Compound & Symmetry & System & Theory & Remark & Theoretical band gap [eV] & experimental value \\
\hline
GaPdMn2N & P4/mmm & on the lattice of FePdMn2N & optB88-vdW+SOC & - & 0.00 & - \\
C20H12N4S4 & C2/c & - & HSE06+D3(BJ) & - & 1.84 & - \\
Mn₁₆SnGe & C2/m & +1.2% uniaxial strain along [010] & DFT (r2SCAN) & - & 0.00 & - \\
LiCa₅Hg₅Sn & Imm2 & - & GAM & - & 0.00 & - \\
BaAlInPo₄ & P4₂22 & - & SCAN & - & 0.71 & - \\
pyrite-type PbO₂ & - & - & mBEEF & - & 0.00 & PbO2 (β, P42/mnm): optical gap = 1.7 eV \\
Sr₃Ca₅Ni₂S₁₂ & R32 & -2.4% biaxial strain in the (11-20) plane & hybrid DFT (HSE06) & - & 0.92 & - \\
KAu₂PO₄ & I4̄2m & on the lattice of KAg2PO4 & hybrid DFT (HSE06) & doubtful & 0.78 & - \\
Ba2Al2P2O & I4/mmm & - & DFT (r2SCAN) & - & 0.00 & - \\
Y₂S₂Te & I4/mmm & - & hybrid DFT (HSE06) & - & 1.35 & - \\
Ti₇Mo & P4/mmm & - & hybrid DFT (HSE06) & - & 0.00 & - \\
Cu2InGaS4 & I-42m & at 6 GPa & HSEsol & - & 1.63 & - \\